Calculated properties

Task: estimate the PET-MAD, on structures that it relaxed and DFT didn't result for a tetragonal WTiO4(100) slab (No. 109) (remark: on (100), N next to W, H to Ti).
Answer: barrier to splitting gaseous NH3 by a learned potential, which relaxed the structures 0.37 eV, barrier to splitting adsorbed NH3 by a learned potential, which relaxed the structures 2.40 eV, transition-state energy for splitting NH3 by a learned potential, which relaxed the structures 0.37 eV and energy of NH3's fragments side by side by a learned potential, which relaxed the structures -0.17 eV